Calculated properties

CuRh8(1 0 0) slab (I4/mmm), 8.0 Å slab by r2SCAN+D3(BJ) → work function 4.38 eV
ordered Hf0.5Ti0.5Ni(0 1 0) slab (P21/m), 9.9 Å slab by r2SCAN → work function 4.13 eV
TiSe2 (R-3m), sheet, 3 layers by r2SCAN+D3(BJ) (remark: doubtful) → work function 5.45 eV
Au2Ba8P(1 0 0) slab (C2/m), 6.6 Å slab by r2SCAN → work function 2.51 eV
Al2NiTi(11-20) slab (P3m1), 7.0 Å slab by r2SCAN → work function 3.67 eV
Ca4Mg(0 0 1) slab (I4/m), 10.0 Å slab by r2SCAN → work function 2.79 eV
SrLaAuGe (F-43m), (110) surface, 7.9 Å film by WC → work function 2.62 eV
Al5Co2Ni2Ru(1 1 0) slab (P4mm), 6.2 Å slab by HSE06 (remark: doubtful) → work function 4.80 eV